Relaxed structures from a DFT study of a Ga vacancy near the interface of SiO2 on GaN(1-100)

They can include metastable forms and reference structures, such as a clean host or a free molecule. Learned potentials proposed many of the starting structures, and made any amorphous part.

A periodic cell (Ga159H8N160O140Si70, charge -3), relaxed in HSE06:
537
Lattice="12.7344 10.3688 0 -12.7344 10.3688 0 -0.7418 0.9081 25.2844" pbc="T T T"
N -1.838 4.7 0.417
N -1.84 15.079 0.419
Ga -1.827 2.726 0.602
N 4.572 4.836 0.631
Ga 1.388 8.052 0.619
N -11.27 10.034 0.604
N 1.47 10.037 0.597
Ga -1.829 13.091 0.62
N 4.584 15.206 0.63
Ga 1.396 18.409 0.614
Ga 1.406 2.791 0.697
N -5.016 4.607 0.698
N 1.396 4.742 0.676
Ga -1.802 7.944 0.672
Ga -4.987 8.024 0.715
Ga 7.735 8.012 0.705
N -1.885 9.894 0.656
N 10.853 9.888 0.651
Ga 1.412 13.165 0.676
N -5.029 14.989 0.698
N 1.408 15.123 0.663
Ga -1.802 18.295 0.667
Ga -8.177 8.056 0.817
Ga 4.547 8.055 0.816
N -8.111 10.012 0.836
N 4.624 10.011 0.828
Ga -8.14 13.243 0.814
Ga 4.597 13.243 0.808
N -5.035 9.989 0.911
N 7.698 9.986 0.907
Ga -5.008 13.068 0.941
Ga 7.737 13.061 0.945
Ga -0.213 0.233 1.51
Ga -0.249 5.421 1.484
Ga -0.213 10.625 1.526
N -0.195 12.566 1.536
Ga -0.243 15.782 1.49
N -0.223 2.184 1.573
Ga -3.393 5.361 1.557
Ga 2.967 5.477 1.605
N -3.388 7.303 1.634
N -0.185 7.367 1.59
Ga -3.395 15.721 1.569
Ga 2.969 15.844 1.605
N -3.399 17.68 1.618
N -0.176 17.746 1.579
Ga -6.56 5.424 1.663
Ga 6.17 5.421 1.668
N -6.569 7.366 1.691
N 2.916 7.418 1.675
N 6.153 7.367 1.69
Ga -9.745 10.647 1.703
Ga 9.347 10.576 1.732
Ga 2.985 10.655 1.7
N -3.358 12.539 1.701
N 9.407 12.522 1.723
N -9.756 12.597 1.686
N 2.993 12.604 1.679
N 2.927 17.789 1.672
Ga -6.581 10.64 1.849
Ga -3.383 10.604 1.754
Ga 6.146 10.631 1.844
N -6.63 12.578 1.835
N 6.121 12.571 1.829
N -0.218 15.157 3.339
Ga -0.226 2.808 3.422
N -3.383 4.758 3.418
N -0.231 4.77 3.351
N 2.97 4.802 3.435
Ga -0.203 8.007 3.435
N -0.191 9.943 3.37
Ga -0.248 13.176 3.439
N -3.392 15.142 3.413
N 2.98 15.178 3.433
Ga -0.202 18.367 3.426
N -0.199 20.341 3.373
Ga -3.358 2.806 3.526
Ga 2.969 2.847 3.51
Ga -9.791 8.017 3.51
Ga -6.567 7.999 3.535
Ga -3.378 7.973 3.48
Ga 2.935 8.024 3.51
Ga 6.158 7.99 3.535
Ga 9.352 7.961 3.469
N -3.388 9.907 3.529
N 9.345 9.929 3.523
N -9.764 9.977 3.502
N 2.97 9.976 3.496
Ga 2.961 13.218 3.511
N -6.585 15.168 3.497
N 6.159 15.162 3.492
N -6.584 9.944 3.612
N 6.146 9.943 3.61
Ga -6.571 13.214 3.622
Ga -3.315 13.174 3.566
Ga 6.152 13.214 3.608
N -1.753 12.489 4.248
Ga 1.351 5.417 4.344
Ga 1.342 15.782 4.348
N -1.775 17.76 4.345
N -1.772 2.157 4.41
N 1.356 2.198 4.378
Ga -4.962 5.41 4.394
Ga -1.788 5.41 4.352
Ga 4.549 5.436 4.407
N -4.968 7.346 4.421
N -1.775 7.347 4.391
N -8.188 7.382 4.424
N 1.356 7.358 4.413
N 4.534 7.382 4.425
N 7.759 7.362 4.42
Ga -11.378 10.608 4.376
Ga -1.767 10.648 4.401
Ga 1.343 10.62 4.376
Ga 10.963 10.555 4.394
N -4.965 12.549 4.445
N 7.778 12.548 4.444
N 1.375 12.567 4.366
N 4.549 12.566 4.45
Ga -4.951 15.774 4.403
Ga -1.784 15.753 4.379
Ga 4.548 15.805 4.404
N 1.362 17.747 4.41
Ga -8.187 10.612 4.465
Ga -4.949 10.597 4.466
Ga 4.534 10.611 4.462
Ga 7.767 10.586 4.457
N -8.203 12.566 4.454
Ga -1.794 2.805 6.236
Ga 1.354 2.818 6.22
N -4.968 4.767 6.232
N -1.797 4.761 6.199
N 1.358 4.774 6.193
N 4.546 4.792 6.24
Ga -1.78 8.019 6.234
Ga 1.361 8.016 6.249
N -1.787 9.938 6.224
N 1.368 9.946 6.2
N 10.95 9.917 6.225
N -11.36 9.968 6.212
Ga 1.302 13.186 6.223
N -4.988 15.15 6.233
N 1.379 15.157 6.187
N 4.57 15.16 6.236
N -1.796 15.404 6.194
Ga -1.78 18.266 6.233
Ga -8.18 8.012 6.27
Ga -4.967 8.006 6.258
Ga 4.536 8.012 6.27
Ga 7.755 7.995 6.264
N -4.977 9.932 6.271
N -8.184 9.96 6.277
N 4.538 9.961 6.275
N 7.75 9.956 6.275
Ga -8.192 13.204 6.275
Ga -4.927 13.182 6.288
Ga 4.556 13.204 6.27
Ga 7.772 13.182 6.271
Ga 1.373 18.372 6.255
Ga -3.374 5.408 7.149
Ga -0.221 5.415 7.143
Ga 2.946 5.424 7.136
Ga 2.921 10.622 7.148
Ga -0.225 10.66 7.141
N -9.8 12.556 7.147
N 2.983 12.565 7.134
Ga -3.349 15.739 7.135
Ga -0.243 15.747 7.127
Ga -6.565 15.78 7.147
Ga 2.943 15.784 7.128
Ga 6.168 15.787 7.146
N -0.22 2.166 7.155
N -3.366 7.348 7.156
N -6.58 7.364 7.167
N -0.202 7.354 7.202
N 2.943 7.372 7.203
N 6.133 7.37 7.168
Ga -9.782 10.601 7.158
Ga -6.561 10.619 7.153
Ga 6.142 10.598 7.157
Ga 9.369 10.566 7.15
Ga -3.357 10.655 7.153
N -0.072 12.497 7.234
N 9.36 12.536 7.18
N -6.617 12.566 7.158
N 6.173 12.555 7.161
N 2.966 17.745 7.201
N -3.404 17.752 7.176
N -0.165 17.757 7.223
Ga -0.214 20.936 7.151
N -3.566 12.484 7.306
Ga -0.24 13.186 8.927
Ga 2.935 13.189 8.949
Ga -0.224 2.817 8.973
N -3.381 4.764 8.994
N -0.222 4.773 8.989
N 2.95 4.784 8.973
Ga -6.583 8.016 8.996
Ga -3.36 8.011 8.978
Ga -0.188 8.013 9.045
Ga 2.947 8.025 9.049
Ga 6.138 8.004 9
N -3.376 9.939 9.002
N -0.212 9.937 8.994
N -9.776 9.962 8.991
N -6.582 9.962 8.982
N 2.946 9.965 8.985
N 6.138 9.958 8.984
N 9.349 9.967 8.998
Ga -9.771 13.195 8.964
Ga -6.551 13.192 8.982
Ga -3.387 13.186 8.991
Ga 6.158 13.198 8.984
Ga 9.341 13.183 9.011
N -6.569 15.155 8.996
N -3.387 15.151 9.013
N -0.216 15.159 9.003
N 2.956 15.157 8.97
N 6.171 15.151 8.99
Ga -3.372 18.37 8.982
Ga -0.178 18.372 9.048
Ga 2.958 18.382 9.05
N -0.205 20.33 8.998
N -1.802 2.19 9.939
N 1.368 2.169 9.861
Ga -4.966 5.397 9.923
Ga -1.806 5.399 9.941
Ga 1.367 5.445 9.899
Ga 4.559 5.431 9.868
N -4.969 7.344 9.858
N 7.753 7.353 9.869
Ga -11.354 10.572 9.927
Ga -8.174 10.59 9.894
Ga -4.977 10.639 9.855
Ga -1.789 10.608 9.89
Ga 1.358 10.595 9.912
Ga 4.537 10.591 9.892
Ga 7.732 10.613 9.865
Ga 10.944 10.597 9.902
N -8.172 12.55 9.869
N 1.378 12.549 9.896
N 4.563 12.549 9.864
N 7.737 12.571 9.948
Ga -4.962 15.759 9.928
Ga -1.804 15.765 9.931
Ga 1.362 15.807 9.898
Ga 4.554 15.8 9.861
N -1.781 7.342 9.95
N -8.179 7.384 9.976
N 4.541 7.383 9.98
N -5.016 12.583 10.006
N -1.801 12.561 9.958
N -1.782 17.733 9.953
N 1.398 7.385 10.078
N 1.408 17.761 10.086
Ga 1.375 2.865 11.629
Ga -4.96 8.036 11.629
Ga 7.767 8.028 11.64
Ga 1.378 13.239 11.641
N 1.357 4.827 11.715
N 4.558 4.799 11.68
N -1.786 9.947 11.725
N 10.946 9.949 11.726
N -8.201 9.956 11.723
N -5.014 9.975 11.668
N 4.527 9.956 11.721
N 7.716 9.975 11.671
Ga -8.178 13.208 11.66
Ga 4.546 13.21 11.652
N 1.366 15.205 11.726
N 4.563 15.169 11.673
Ga -1.798 2.84 11.766
N -4.946 4.769 11.792
N -1.831 4.787 11.803
Ga -8.155 8.021 11.83
Ga -1.78 8.006 11.755
Ga 4.572 8.021 11.833
N -11.348 9.928 11.759
N 1.384 9.93 11.752
Ga -5.024 13.2 11.826
Ga -1.794 13.211 11.763
Ga 7.712 13.196 11.799
N -4.953 15.147 11.814
N -1.827 15.165 11.809
Ga -1.78 18.367 11.76
Ga 1.403 8.014 11.991
Ga 1.409 18.373 11.996
N -9.788 12.595 12.52
N 2.957 12.598 12.534
N -0.168 2.142 12.61
Ga 2.981 5.406 12.646
N -6.481 7.329 12.604
N 6.243 7.333 12.614
N -3.414 7.416 12.643
Ga -3.409 10.582 12.576
Ga 9.321 10.576 12.58
N -0.161 12.515 12.628
N 9.334 12.51 12.632
Ga 6.147 15.741 12.635
Ga 2.985 15.774 12.647
N -3.416 17.793 12.649
Ga -0.217 5.365 12.737
Ga -6.596 10.543 12.653
Ga -0.204 10.545 12.678
Ga 6.127 10.543 12.652
Ga -9.771 10.611 12.706
Ga 2.953 10.615 12.703
N -6.656 12.505 12.747
N -3.395 12.514 12.656
N 6.09 12.507 12.719
Ga -6.591 15.74 12.652
Ga -0.215 15.732 12.742
Ga -0.203 20.907 12.682
Ga -3.395 5.438 12.8
Ga -3.39 15.807 12.799
N -0.244 7.318 12.902
N -0.243 17.693 12.907
N 3.104 7.364 13.105
N 3.11 17.735 13.103
H -3.355 12.773 13.64
H 9.361 12.782 13.614
Si 0.031 2.761 14.231
O -0.197 4.339 14.245
O 2.864 4.445 14.151
Si -6.357 7.963 14.242
Si 6.372 7.971 14.248
Si -3.516 8.181 14.239
O -6.639 9.531 14.18
O 6.094 9.541 14.184
O -3.572 9.772 14.179
O 9.16 9.778 14.184
H -9.849 10.287 14.192
H 2.886 10.283 14.188
Si 0.049 13.135 14.244
Si -9.853 13.23 14.155
Si 2.907 13.233 14.165
O -6.772 14.776 14.189
O 2.909 14.818 14.158
O 5.998 14.777 14.173
Si -3.518 18.553 14.245
O -0.228 9.613 14.262
Si -7.001 13.206 14.336
Si 5.761 13.209 14.315
O -0.175 14.714 14.257
O -0.229 19.986 14.267
Si -0.588 8.077 14.496
Si -0.589 18.448 14.499
O -3.289 5.042 14.592
O -3.263 15.441 14.596
O 1.495 2.301 14.781
O -8.485 12.728 14.834
O 1.519 12.684 14.797
O 4.285 12.728 14.831
O -7.517 7.08 14.945
Si 3.636 7.484 14.869
O -4.902 7.604 14.883
O 7.828 7.613 14.889
O -2.131 7.755 14.93
Si 3.641 17.848 14.865
O -2.131 18.136 14.938
O 5.214 7.091 14.955
O -1.09 1.939 15.055
O -1.066 12.311 15.074
O 6.687 12.542 15.428
O -6.102 12.536 15.468
O -9.044 8.911 15.674
O 3.681 8.916 15.68
O 2.854 6.454 15.837
O 0.155 7.393 15.753
O 2.853 16.824 15.834
O 0.155 17.762 15.754
Si -3.383 4.732 16.16
Si -3.376 15.108 16.156
O -4.84 4.165 16.539
O -4.839 14.531 16.491
Si -1.375 2.316 16.591
O -2.361 3.559 16.6
Si -1.364 12.698 16.602
O -2.357 13.936 16.601
Si -5.472 13.108 16.828
Si 7.257 13.099 16.823
O -4.488 11.893 17.155
O 8.231 11.884 17.171
O 0.022 2.737 17.27
O -3.119 5.892 17.255
Si -8.834 9.159 17.273
Si 3.897 9.165 17.279
O 0.026 13.13 17.288
O -3.137 16.258 17.267
Si 0.098 7.597 17.366
O -1.957 11.438 17.418
O 10.765 11.425 17.404
Si 0.094 17.96 17.367
Si 2.786 6.424 17.463
Si 2.785 16.789 17.459
O 0.407 9.17 17.579
O -9.937 10.289 17.64
O 0.398 19.534 17.584
O 2.801 10.3 17.65
O 1.246 6.596 17.922
O 1.247 16.964 17.921
O -9.1 7.707 17.956
O 3.628 7.714 17.961
O -7.45 9.63 17.997
O 5.283 9.629 18.005
O 3.417 5.108 18.149
O 6.262 13.343 18.055
O -6.417 13.383 18.093
O 3.408 15.468 18.145
O -1.246 7.301 18.191
Si -3.371 11.483 18.201
Si 9.361 11.479 18.203
O -1.249 17.659 18.189
Si -11.288 9.987 18.477
Si 1.446 9.996 18.48
Si -2.613 6.562 18.626
Si -2.618 16.927 18.633
Si 0.44 2.509 18.808
O -3.705 10.057 18.799
O 9.028 10.059 18.811
Si 0.433 12.887 18.826
O 1.662 3.459 19.106
O -3.786 7.546 19.133
O -11.912 11.338 19.053
O 0.818 11.345 19.055
O 1.647 13.84 19.145
O -3.786 17.917 19.141
Si 3.108 4.047 19.341
O -3.314 12.631 19.339
O 9.433 12.635 19.333
Si 3.099 14.421 19.35
O -8.566 13.213 19.399
O 4.151 13.211 19.414
Si -6.983 12.959 19.531
Si 5.734 12.952 19.519
Si -7.103 9.871 19.588
Si 5.626 9.866 19.599
O 1.846 9.019 19.677
O 1.853 19.379 19.671
O -0.76 2.944 19.773
Si -4.175 8.933 19.838
Si 8.558 8.933 19.846
O -6.683 11.41 19.811
O 6.034 11.409 19.827
O -0.775 13.312 19.785
O -2.299 5.633 19.939
O -2.304 16 19.945
O -5.791 9.009 20.036
O 6.942 9.011 20.046
Si -2.121 2.412 20.435
Si -2.137 12.779 20.444
O -8.42 9.606 20.512
O 4.311 9.587 20.522
O 6.408 13.802 20.726
O 3.108 4.711 20.801
Si -9.805 8.806 20.838
Si 2.919 8.792 20.841
O -6.333 13.79 20.762
O 3.117 15.101 20.801
O 3.34 7.257 20.913
O 3.359 17.645 20.927
O -1.847 11.296 20.969
O 10.898 11.295 20.958
O -4.56 5.336 21.159
O 5.474 5.813 21.225
O -3.312 9.124 21.208
O 9.427 9.125 21.213
O -4.571 15.711 21.151
O 5.488 16.191 21.221
Si -2.958 5.103 21.333
Si -2.971 15.473 21.337
O -2.621 3.523 21.483
Si 3.879 5.902 21.536
O -2.641 13.892 21.488
Si 6.702 15.163 21.547
Si 3.894 16.283 21.538
Si -6.038 15.165 21.558
O -0.682 9.004 21.784
Si -2.025 9.929 21.81
O -0.67 19.377 21.776
Si -2.016 20.298 21.802
O -10.672 9.18 22.133
O 2.053 9.152 22.141
O -2.376 5.782 22.712
O -2.392 16.151 22.716
Si 0.579 9.302 22.802
Si 0.588 19.68 22.795
O 3.474 5.807 23.106
O -12.416 10.893 23.117
O 0.323 10.886 23.118
O 3.49 16.178 23.108
O 6.708 15.045 23.164
O -6.017 15.058 23.172
O -2.219 10.436 23.318
O 10.529 10.443 23.309
O 8.214 11.039 23.834
O -4.53 11.057 23.836
O 2.642 11.252 23.841
O -4.458 6.59 23.936
O -7.315 11.063 23.897
O 5.434 11.076 23.89
O -10.107 11.254 23.856
O -4.465 16.982 23.945
Si -2.854 6.468 24.119
O -7.096 6.81 24.119
O 5.624 6.812 24.111
Si -2.861 16.84 24.126
O 0.567 18.816 24.148
O 0.55 8.441 24.158
Si -5.828 5.849 24.259
Si -2.998 11.412 24.311
Si 9.743 11.404 24.304
Si -11.635 11.661 24.278
Si 1.112 11.66 24.27
Si -5.833 16.233 24.266
O -2.649 2.598 24.37
O 0.789 2.853 24.372
Si 4.039 6.622 24.379
O -2.306 7.93 24.382
O -2.656 12.973 24.367
O 0.836 13.227 24.351
Si 4.05 16.993 24.381
O -2.302 18.304 24.369
O -9.236 8.105 24.525
O 3.482 8.101 24.526
H -5.686 8.722 24.484
H 7.006 8.738 24.471
Si -8.706 11.667 24.517
Si 4.036 11.668 24.51
O -8.684 13.261 24.548
O 4.085 13.26 24.547
Si -5.884 11.54 24.56
Si 6.864 11.535 24.556
O -5.842 13.112 24.656
O 6.963 13.108 24.662
H 0.685 5.99 24.998
H 0.697 16.376 24.987
